Computed values

PBEsol predicts that TlNaS2 [C2/m] has an incompressibility of 45 GPa.

PBEsol gives Cd4HgSeTe4 [Imm2] an incompressibility of 43 GPa.

MEAM (force field) predicts that Pt7Co [Fm-3m] has an incompressibility of 269 GPa.

PET-OMat-S (machine-learned potential) gives ordered In0.2Ga0.6Al0.2P [Cm] an incompressibility of 73 GPa.

PBEsol predicts that Cu3CaO4 [Cmmm] (remark: doubtful) has an incompressibility of 107 GPa.

PET-OMat-S (machine-learned potential) gives Pd4LaGe2 [P42/mnm] an incompressibility of 121 GPa.

PBEsol gives TaCu2LiSeS3 [Cm] an incompressibility of 25 GPa.

PBEsol gives Ga2CuAgTe3Se [P1] an incompressibility of 55 GPa.